| Formula | Space group | Case | Method | Remark | Result |
|---|---|---|---|---|---|
| LaMgGa | P-62m | (11-21) surface | PET-MAD, on structures that it relaxed and DFT didn't | on the LaGa side of (11−21), with the saddle 0.65 eV below the gas | energy barrier for dissociating gaseous N2 on the surface from a machine learning force field (MLFF), with structures optimised by the same model 0.00 eV |
| (11-21) LaRhIn surface | No. 189 | - | PET-MAD, on structures that it relaxed and DFT didn't | on the LaRh side of (11−21), nearest to Rh | energy barrier for dissociating gaseous N2 on the surface from a machine learning force field (MLFF), with structures optimised by the same model 0.13 eV; energy barrier for N2(ads) dissociation from a machine learning force field (MLFF), with structures optimised by the same model 0.67 eV; energy of the N2 dissociation transition state, optimised and evaluated with a machine-learned interatomic potential 0.13 eV; MLIP energy of adjacent coadsorbed N2 fragments (MLIP-relaxed structures) -1.05 eV |
| (10-11) CaRu6P4 surface | No. 187 | - | PET-MAD (on structures that it relaxed, not DFT) | - | energy barrier for dissociating gaseous N2 on the surface from a machine learning force field (MLFF), with structures optimised by the same model 0.09 eV; energy barrier for N2(ads) dissociation from a machine learning force field (MLFF), with structures optimised by the same model 1.33 eV |